crystal	space group	system	theory	remark	result
uncovered (0001) face of titanium	-	surface Ti atom (bonded to H and 9 Ti, and to O of the adsorbate; 0.2 Å above the adsorbate-free surface's top heavy atom) beside reacted HCOOH (split into CHO2 (on Ti) and H (on Ti)), coverage = 0.84/nm2	r2SCAN on r2SCAN+rVV10 geometries	other products may be lower	Bader atomic charge q(Ti) in the electronic ground state 0.52 e; Bader charge on Ti in the core-hole state, including the charge of the hole -0.07 e
bare C54-TiSi2(001)	-	surface Ti atom (bonded to H and 8 Si, and to Si of the adsorbate; 0.1 Å above the adsorbate-free surface's top heavy atom) beside intact adsorbed SiH3(NiPr2), coverage 0.64 per nm²	r2SCAN on r2SCAN+rVV10 geometries	the thin slab distorts; the surface is metastable, as it has a lower form; a bond of the surface opens	Bader atomic charge q(Ti) in the electronic ground state 1.30 e; Bader charge on Ti in the core-hole state, including the charge of the hole 0.90 e
hydroxylated rutile SnO2(110), with 4.7 terminal OH and 4.7 bridging OH per nm²	-	Ti atom (in Cl3Ti; bonded to 3 Cl, and to 2 O of the surface) of the adsorbed product of the step O-H* + TiCl4 → O-TiCl3* + HCl, coverage 0.78 per nm²	r2SCAN on r2SCAN+rVV10 geometries	the product may have lower forms	Bader atomic charge q(Ti) in the electronic ground state 2.12 e; Bader charge on Ti in the core-hole state, including the charge of the hole 1.89 e; ΔN$_{Bader}$ of the adsorbate (core-hole state minus ground state, overestimates charge transfer) 0.48
Cu (copper)	Fm$\bar{3}$m	(100) cleavage through a layer of substitutional Ti on Cu sites, Ti coverage 3.92 atoms nm⁻² or 1 per 4 primitive 1×1 cells of the plane, no net cell charge, cut through a 1.79 Å interlayer gap, Ti embedded in the bulk before separation	r²SCAN	-	q$_{Bader}$(Ti) 1.34 e; d$_{min}$(Ti-Cu) 2.527 Å; out-of-plane expansion at the sheet 0.19 Å
rutile titanium dioxide	-	aluminum atom occupying a titanium lattice site complexed with a fluorine atom occupying an oxygen lattice site, charge 0, atom: Ti with 5 O at 1.83 to 1.95 Å and 1 F at 2.18 Å, 2.2 Å from the defect	r²SCAN	-	ground-state q$_{Bader}$(Ti) 2.32 e; change in Ti Bader charge relative to the perfect crystal -0.02 e
hydroxylated monoclinic ZrO$_2$($\bar{1}$11) surface (4.5 bridging OH/nm²)	-	Ti atom (bonded to 4 N, and to O of the surface) of intact adsorbed Ti(NMe2)4, coverage = 0.75/nm2	r2SCAN on r2SCAN+rVV10 geometries	a bond of the surface opens	Bader atomic charge q(Ti) in the electronic ground state 2.06 e; Bader charge on Ti in the core-hole state, including the charge of the hole 1.77 e; ΔN$_{Bader}$ of the adsorbate (core-hole state minus ground state, overestimates charge transfer) 0.23
ScAl	Pm-3m	Ti on Sc's site	r²SCAN	-	q$_{Bader}$(Ti) 0.79 e; magnetic moment on the Ti atom 0 Bohr magnetons; Ω$_{rel}$ -7.0 Å3; d$_{min}$(Ti-Al) 2.84 Å; d$_{min}$(Ti-Sc) 3.37 Å
β-silicon nitride	-	phosphorus atom occupying a silicon lattice site complexed with a titanium atom occupying a silicon lattice site, charge +1, atom: Ti with 4 N at 1.86 to 1.94 Å, part of the defect	r²SCAN	-	ground-state q$_{Bader}$(Ti) 2.05 e